Simulation summary

compound; space group; case; method; remark; result
TiSiNbGe3; C2; -; r2SCAN; -; "lattice parameter along the a axis 4.963 Å; unit cell dimension b 8.602 Å; lattice parameter c 5.032 Å; mass density 6.872 g/cm³; mean nearest-neighbour (NN) spacing 2.602 Å; β angle of the conventional unit cell 119.5 deg"
Nb5Se4; I4/m, #87; -; GFN1-xTB (tight binding); -; D(E) averaged from about 0.4 eV below to about 0.4 eV above EF 1.438 states/eV per atom
orthorhombic barium vanadium sulfide; -; (010) facet, t_film = 22.8 Å; PBEsol; -; electron work function 3.45 eV
Pt4NiAlCo4; Cmmm, #65; -; r2SCAN+rVV10; doubtful: the cell and its end members may not have kept one structure; mixing energy relative to Pt4NiAl5 and Pt4NiCo5 in the Cmmm structure -5.295 meV/atom
Ni2Sn; P63/mmc, #194; -; PBEsol; -; incompressibility 170 GPa
famatinite-type Cu3AsSe4; -; point defect Mg_As, site fraction 1/4; HSE06; doubtful: it includes the strain energy of another functional's geometry; substitution energy E_sub -0.81 eV
Ca8Ga2Si; C2/m, #12; (110) facet, t_film = 9.9 Å; PBEsol; -; surface energy 0.75 J m-2
Cu5ZnO8; F-43m, #216; point defect Zn_Cu (q = 0) (4-fold site), 28-atom supercell, referenced to the pure elements; SevenNet-0 (machine-learned potential); -; defect formation energy -1.62 eV
BaAgGaGe2; I-4m2, #119; point defect Pb_Ga, site fraction 1/5; HSE06; -; D(E) averaged from about 0.4 eV below to about 0.4 eV above EF 0.235 states/eV per atom
GaAlBP3; P1; -; TASK; -; calculated bandgap energy 1.52 eV
Ta2Mo2SSe6I; Cm, #8; intermediate pair configuration; r2SCAN; doubtful: it includes the strain energy of another functional's geometry; pair interaction energy (negative = attractive) 0.149 eV
SrRuRhP2; I-4m2; Hf substituting for Sr, 1 in 5; HSE06; doubtful: it includes the strain energy of another functional's geometry; substitution energy E_sub 3.01 eV
Zn7S3Te2Se2; Imm2; -; PBEsol; -; "directionally averaged hole effective mass (harmonic mean) 0.247 m_0; mixing energy relative to Zn7S3Te4 and Zn7S3Se4 in the Imm2 structure 6.374 meV/atom"
Y6AsBi5; C2/m, #12; -; TM; doubtful: it includes the strain energy of another functional's geometry; formation enthalpy -1.05 eV atom⁻¹
gadolinium nickelate (GdNiO3); R-3c, #167; -; PET-OMat-S (machine-learned potential); -; "elastic stiffness c11 144.7 GPa; elastic stiffness c12 233.7 GPa; elastic stiffness c13 95.18 GPa; elastic stiffness c33 244.8 GPa; elastic stiffness c44 71.92 GPa"
AgCuHgGeSe4; I-4, #82; point defect V_Ge (q = 0), 32-atom supercell, referenced to the pure elements; SG4; doubtful: it includes the strain energy of another functional's geometry; defect formation energy 2.73 eV